Simulation summary

crystal & space group & system & theory & ion-clamped dielectric constant passed to AMSET & low-frequency dielectric constant used as input to AMSET & effective PO phonon energy ħω_PO [meV] & longitudinal modulus M passed to AMSET [GPa] \\
\hline
PSbSnZn & Cc, no. 9 & temperature: 300, carriers: electrons, doping: 19 & r²SCAN & 14.2 & 16.3 & 31 & 104 \\